First-principles data

[SevenNet-l3i5 (machine-learned potential)] GeIr₃NiSi₃ (space group #6): volume = 14.3 Å^3/atom